Computed values

At the ωB97X-D3(BJ) level, gaseous FeOF (name: fluorooxoiron) (remark: a ground state's spin is unsure) shows a Fe-O internuclear distance of 1.631 Å, a Fe-F internuclear distance of 1.797 Å and a F–Fe–O angle of 176 degrees.

According to ωB97X-D3(BJ), gaseous FeOF⁻ (quintet, anion of: fluorooxoiron) has a Fe-O internuclear distance of 1.671 Å, a Fe-F internuclear distance of 1.875 Å and a F–Fe–O angle of 180 degrees.